When the La_Zr–N_O center in monoclinic zirconium oxide [P2_1/c] (charge 0, on the O site with 4 Zr at 2.15 to 2.27 Å, atom: Zr with 6 O at 2.02 to 2.35 Å and 1 N at 2.11 Å, 2.1 Å from the defect) is calculated with r2SCAN, the ground-state Bader charge of Zr is 2.59 e and the Zr Bader charge variation ΔQ with respect to the perfect lattice is -0.07 e.